Simulation summary

Task: estimate the PBE0-D3(BJ)//ωB97X-D3(BJ) result for the gas-phase dissociative electron attachment e⁻ + InFI2 → InFI⁻ + I (remark: not checked against measurements).
Answer: thermochemical onset at 0 K -0.60 eV

Task: estimate the r2SCAN+rVV10 result for antipolar orthorhombic (Pbca) Hf0.5Zr0.5O2 with Ca on 3.12% of the cation sites and compensating vacancies on 1.56% of the O sites (clamped to the polar phase's (001) plane at -3% biaxial strain, in its own lowest orientation, one quasi-random Zr16Hf15CaO63 cell) (remark: not checked against measurements).
Answer: energy relative to the polar orthorhombic Pca2_1 film -88.7 meV per formula unit

Task: estimate the HSE06 result for interstitial H in the Si$_3$N$_4$/Si(001) interface region (0.3 Å into the Si from interface 2, bonded to 1 N at charge +1, bonded to 1 Si at charge -1, Fermi level at the VBM of Si, against H2 molecules) (remark: one site in one model; the H stays a proton, with its electrons on the stack's own atoms; not checked against measurements).
Answer: E$_f$ (q = 0) 0.46 eV

Q: What does HSE06-D3(BJ)//r2SCAN+rVV10 give for Mo(CO)6 adsorbed on a full inhibitor layer of pivalic acid (bound by tBuCOOH + OH* → C5H9O2* + H2O; 2.8 per nm²), less one molecule per cell, on amorphous SiO$_2$ film surface with an areal OH density of 4.1/nm² (1.45 nm² cell) (remark: not checked against measurements; one patch of a glass that a learned potential made; the slab has a lower form)?
A: The E$_{ads}$ of the molecule (negative = bound) is -0.74 eV.

Task: estimate the RPBE//rev-vdW-DF2 result for the reaction Ni(Me-amd)2(g) + 2/3 Si3H8(g) → NiSi2(s) + 2 HMe-amd(g) + 5/3 H2(g) (HMe-amd: N,N'-dimethylacetamidine, Me-amd: N,N'-dimethylacetamidinate) (remark: this method missed its lab check, putting depositions too far uphill).
Answer: ΔE$_{elec}$ of reaction -2.54 eV, Δ$_r$G at 200 °C, p$_i$ = 1 bar for every gas -3.43 eV, Δ$_r$G at 300 °C, p$_i$ = 1 bar for every gas -3.64 eV and Δ$_r$G at 400 °C, p$_i$ = 1 bar for every gas -3.84 eV

Task: estimate the RPBE//rev-vdW-DF2 result for *CH$_2$C(C)C(C)CHO → *CH$_2$C(C)C(C)CO + *H over Ru(0001) (remark: not checked against measurements).
Answer: reaction energy at infinite separation of the adsorbed species -0.05 eV

Task: estimate the PBEsol on r2SCAN+rVV10 geometries result for a Pca2_1 ZrO$_2$(001) ferroelectric capacitor with IrAl(110) top and bottom electrodes in short circuit (8 cation planes thick, CsCl-type IrAl strained to fit the film, abrupt single-domain model, polarization counted from cubic fluorite) (remark: the same calculation in HSE06 missed its lab check; sensitive to the k-mesh).
Answer: n-type SBH (polarization away from the interface) 1.65 eV, conduction-band offset from the electrode Fermi level (P toward the interface) 1.76 eV, E$_F$ − E$_V$ at the interface that the polarisation points away from 2.21 eV and depth of the valence-band maximum below the electrode Fermi level (P toward the interface) 2.09 eV

Q: What does optB88-vdW//rev-vdW-DF2 give for the (210) surface of RhAl (space group Pm-3m) (outer planes as cut: Al/Rh/Al/Rh at depths of 0.0/0.7/1.3/2.0 Å) (remark: not checked against measurements)?
A: The surface energy per unit area (at mid-range chemical potentials) is 2.04 J/m^2.

Q: What does HSE06 on r2SCAN geometries give for an In atom (neighbours O at 2.07, 2.13, 2.14 and 2.26 Å; nearest metal Ga at 2.93 Å; 1.91 Å from the defect) at an O vacancy (charge +1; the missing O was bonded to 2 In and 1 Ga; nearest metals Ga at 1.7 Å, In at 1.9 Å, In at 2.7 Å, Ga at 3.1 Å and Ga at 3.3 Å) in a-In-Ga-O (cation ratio In:Ga = 1:1) (remark: a learned potential made the glass; this form is never the stable one in HSE06)?
A: The N$_s$↑ − N$_s$↓ in the atom's PAW sphere is 0.062 electrons, the p-orbital spin population in the atom's PAW sphere is 0.054 electrons and the n$_d$↑ − n$_d$↓ in the atom's PAW sphere is 0.013 electrons.

Task: estimate the r2SCAN ΔSCF on r2SCAN+rVV10 geometries result for a Ta atom (bonded to 5 Cl, and to Si of the surface) of intact adsorbed TaCl5 on p(2×2) asymmetric-dimer reconstruction of clean Si(100) (coverage 0.85 per nm²) (remark: not checked against measurements; partly dissociated, with a bond stretched by over 18%; at best metastable, as a reacted form is lower; less sure for a transition metal in a compound).
Answer: Ta 4f7/2 initial-state shift vs. Ta bound to 5 Cl in TaCl$_5$(g) -0.11 eV

Q: What does HSE06 on r2SCAN geometries give for LiNbO3 (space group R3c) (LiNbO3-type structure, in shear on (11-20) along [1-100], other stresses relaxed) (remark: on a coarse k-mesh that may miss the band edges)?
A: The E$_g$ at the highest stress reached with r2SCAN is 4.60 eV.

Task: estimate the ωB97X-D3(BJ) result for gaseous TeI2 (name: tellurium diiodide).
Answer: r(Te-I) (center to ligand) 2.639 Å and I–Te–I angle 99 deg

Task: estimate the PBEsol result for the band of the symmetric N-H stretch of weakly hydrogen-bonded NH2 bonded to Si (one mode per cell) at the reacting site after the step N-H* + SiMe3Cl → N-SiMe2Cl* + CH4 on β-Si3N4(0001) with 6.0 NH2 and 6.0 NH per nm² (1.5 nm² cell) (remark: the product may have lower forms).
Answer: mean bond length ⟨r⟩ of the stretching bonds 1.025 Å

Q: What does a collision-limit estimate on ωB97M(2)//PBE0-D3(BJ) give for the gas-phase reaction CaI2 → CaI + I (remark: not checked against measurements)?
A: The maximum possible log10 k∞ at 200 °C, k∞ in s⁻¹ is -21.9, the maximum possible log10 k∞ at 300 °C, k∞ in s⁻¹ is -15.2 and the maximum possible log10 k∞ at 400 °C, k∞ in s⁻¹ is -10.5.

Q: What does HSE06 on r2SCAN geometries give for Sn-doped GaN (P63mc, 2.78% of Ga sites substituted, 1.2×10²¹ cm⁻³) (periodic array of neutral dopants, at the undoped r2SCAN lattice, no spin-orbit coupling) (remark: not checked against measurements)?
A: The Fermi level referenced to the CBM in the charged, jellium-compensated undoped cell with as many conduction electrons is 1.370 eV.

Task: estimate the PBEsol on r2SCAN geometries result for Zn migration by the vacancy mechanism in HfN (space group Fm-3m) (on Hf's site, paired with a vacancy of Hf) (remark: the same calculation in r2SCAN missed its lab check).
Answer: activation energy of diffusion at a fixed vacancy concentration 3.81 eV

Q: What does HSE06 on r2SCAN geometries give for a Ga atom (with a share of the trapped electrons; neighbours O at 1.89 and 1.95 Å; H at 1.62 Å; nearest metal In at 2.61 Å; 1.59 Å from the defect) at an O vacancy holding one H (charge -1; as H on metal; the missing O was bonded to 1 In, 1 Ga and 1 Zn; nearest metals In at 1.5 Å, Ga at 1.6 Å, Ga at 2.6 Å, Ga at 3.5 Å and Ga at 3.6 Å) in non-crystalline InGaZnO$_4$ (remark: such values missed their lab check; a learned potential made the glass; the structure isn't a minimum in HSE06; metals trap two of the electrons, and in HSE06 such forms are almost never as stable as charge +1)?
A: The gallium-71 quadrupolar coupling C_Q is -23.8 MHz and the quadrupole asymmetry parameter η is 0.81.

Q: What does HSE06//r2SCAN+rVV10 give for the reaction H(surface) + HCl(g) → Cl(surface) + H2(g) on Si$_{0.5}$Ge$_{0.5}$(100)-(2×1) with one H per dimer atom, after substituting Cl for 3.3 H per nm² (1.23 nm² cell) (remark: r2SCAN+rVV10 missed its lab check on metals; one random arrangement of the alloy)?
A: The coverage-averaged reaction energy, 0 → this coverage is -0.66 eV and the interval-averaged reaction energy (coverage from 1.6/nm² to the current coverage) is -0.64 eV.

Q: What does PBEsol + harmonic transition-state theory on rescaled r2SCAN geometries and vibrations give for F migration by the interstitial mechanism in Ta (space group Im-3m) (remark: not checked against measurements)?
A: The base-10 logarithm of the diffusivity D (m²/s) at 100 °C is -13.0, the base-10 logarithm of the diffusivity D (m²/s) at 400 °C is -10.4, the base-10 logarithm of the diffusivity D (m²/s) at 800 °C is -9.3, the activation energy for diffusion from the Arrhenius slope at 400 °C is 0.43 eV and the log₁₀ of the diffusivity prefactor in m²/s at 400 °C is -7.3.

Q: What does rev-vdW-DF2 give for the reaction NbF5* + SiI3* → NbF4* + SiFI3* on Si-terminated NbSi2(10-12) (remark: this method missed its lab check; further bonds break past the saddle)?
A: The E$_{TS}$ − E$_{IS}$, with the reactants adsorbed separately as the initial state is 0.43 eV.

Task: estimate the r2SCAN result for an O atom (bonded to 1 Ga and 2 Zn; 2.89 Å from the defect) at interstitial H (charge -1; as H on metal; nearest metals Ga at 1.6 Å, Zn at 2.4 Å, Ga at 3.0 Å, Ga at 3.2 Å and Zn at 3.3 Å) in a-Ga-Zn-O (cation ratio Ga:Zn = 1:1) (remark: such values missed their lab check; a learned potential made the glass; usually not the lowest form at this charge).
Answer: ¹⁷O quadrupole coupling constant (C_Q) 2.44 MHz and quadrupole asymmetry parameter η 0.28

Q: What does PBEsol on r2SCAN+rVV10 geometries give for an isolated slab with 4 metal-atom layers built from bulk Fm-3m HfO$_2$ in the (100) orientation (bare) (remark: not checked against measurements; the film left that phase as it relaxed, and what it became depends on the search)?
A: The surface excess energy per unit area relative to the parent crystal, averaged over both sides is 1.167 J/m^2, the E − E(bulk monoclinic P21/c) is 665.8 meV per cation and the absolute vacuum-level difference between the two surfaces is 0.00 eV.

Task: estimate the rev-vdW-DF2 result for the reaction Rh(EtCp)* → Rh(cyclo[C(CHCH3)CHCHCHCH])* + H* on Rh(111) precovered with 4.0 N per nm² (1.01 nm² cell) (remark: this method puts whole depositions too far uphill).
Answer: reaction energy at infinite separation of the adsorbed species 0.38 eV

Q: What does harmonic transition-state theory on optB88-vdW//rev-vdW-DF2 give for the surface reaction Al(N(CH$_3$)$_2$)I2(ads) → Al(N(CH$_3$)$_2$)I(ads) + I(ads) on Al$_3$Sc(111) with Al/Sc termination (remark: the same calculation in rev-vdW-DF2 missed its lab check on barriers)?
A: The log10 of the forward rate coefficient in s⁻¹ at 200 °C is 11.2, the log10 of the forward rate coefficient in s⁻¹ at 300 °C is 11.4, the log10 of the forward rate coefficient in s⁻¹ at 400 °C is 11.6, the log10 of the site-normalized backward rate constant in s⁻¹ at unit coverages, 300 °C is 10.7 and the log10 of the probability of reaction per surface impingement from the gas at 300 °C is 0.0.

Task: estimate the transition-state theory on ωB97M-V//r2SCAN+rVV10 result for the reaction N-H* + PH3 → N-PH2* + H2 on a-Si$_2$N$_2$O with mixed termination (1.7 NH$_2$ + 3.4 OH + 3.4 NH per nm²) (1.18 nm² cell, gas at 10 Pa) (remark: r2SCAN+rVV10 missed its lab check on sticking probabilities; its edge-sharing tetrahedra may be unusually reactive; one patch of a glass that a learned potential made; the slab has a lower form).
Answer: log10 k$_{fwd}$ (k$_{fwd}$ in s⁻¹, adsorbed reactant) at 250 °C -13.6

Q: What does r2SCAN+rVV10 + spin-orbit coupling give for F_Se in free-standing monolayer 1T-PtSe$_2$ (remark: such values missed their lab check)?
A: The (+1/0) CTL above the VBM is 0.40 eV, the donor ionization energy (+1/0) is 1.00 eV, the ε(+1/0) vs. vacuum is -5.36 eV, the acceptor ionization energy (0/-1) is 1.37 eV, the (0/-1) CTL below the CBM is 0.02 eV and the ε(0/-1) vs. vacuum is -4.38 eV.

Task: estimate the RPBE//PBE0-D3(BJ) result for the gas-phase reaction Cu(iPr-amd) → Cu + iPr-amd (iPr-amd: N,N'-diisopropylacetamidinate) (remark: not checked against measurements).
Answer: molar reaction enthalpy at 298 K 210.4 kJ mol⁻¹

Task: estimate the r2SCAN result for a Zn atom (neighbours O at 1.93, 1.99, 2.02 and 2.10 Å; H at 1.90 Å; nearest metal Zn at 2.89 Å; 1.9 Å from the defect) at interstitial H (charge 0; as H on metal; nearest metals Zn at 1.7 Å, Zn at 1.9 Å, In at 2.7 Å, Ga at 3.1 Å and In at 3.3 Å) in a-In–Ga–Zn–O with cation ratio In:Ga:Zn = 3:1:2 (remark: a learned potential made the glass; the structure isn't a minimum in HSE06; the isotropic part lacks core polarization; this form is never the stable one in HSE06).
Answer: a$_{iso}$(⁶⁷Zn) -37.9 MHz, ⁶⁷Zn hyperfine coupling A$_{xx}$ (smallest-magnitude principal value) -27.7 MHz, principal value of A(⁶⁷Zn) with the second-largest magnitude -39.7 MHz and largest-magnitude ⁶⁷Zn A-tensor principal component -46.2 MHz

Q: What does DD-RSH-CAM give for a Ru substitutional on La (Ru$_{\mathrm{La}}$) in hexagonal lanthana?
A: The minimum Ru–O interatomic distance in charge state +5 is 1.85 Å, the Ru off-site displacement, q = +5 is 0.57 Å, the minimum Ru–O interatomic distance in charge state +2 is 1.99 Å, the Ru off-site displacement, q = +2 is 0.26 Å, the minimum Ru–O interatomic distance in charge state 0 is 1.93 Å and the Ru off-site displacement, q = 0 is 0.99 Å.

Q: What does harmonic transition-state theory on optB88-vdW//rev-vdW-DF2 give for the reaction Ni(CH2CHCH2)* → Ni* + CH2CHCH2* on Ni-terminated δ-Ni2Si(100) (axes b < a < c) (remark: the same calculation in rev-vdW-DF2 missed its lab check on barriers; the saddle has no imaginary mode on a rigid slab)?
A: The log10 of the forward rate coefficient in s⁻¹ at 200 °C is 10.9, the log10 of the forward rate coefficient in s⁻¹ at 300 °C is 11.3, the log10 of the forward rate coefficient in s⁻¹ at 400 °C is 11.5 and the log10 of the site-normalized backward rate constant in s⁻¹ at unit coverages, 300 °C is 10.4.

Q: What does DD-RSH-CAM give for a Pd substitutional on Ga (Pd$_{\mathrm{Ga}}$) in α-gallium(III) oxide (remark: this charge state isn't settled)?
A: The minimum Pd–O interatomic distance in charge state +3 is 1.91 Å, the Pd off-site displacement, q = +3 is 0.26 Å, the minimum Pd–O interatomic distance in charge state +2 is 1.93 Å, the Pd off-site displacement, q = +2 is 0.20 Å, the minimum Pd–O interatomic distance in charge state +1 is 1.98 Å and the Pd off-site displacement, q = +1 is 0.15 Å.

Q: What does r2SCAN+rVV10 give for one Ar atom in glassy HfSiO$_4$ (at one cell's lowest site, centred 3.01 Å from the nearest atom of the undisturbed glass, closest contact Ar to O 3.07 Å) (remark: not checked against measurements; a learned potential made the glass)?
A: The dissolution energy (referenced to the free gas, negative if favorable) is -0.25 eV and the zero-point vibrational energy (ZPVE) correction to the solution energy is 0.02 eV.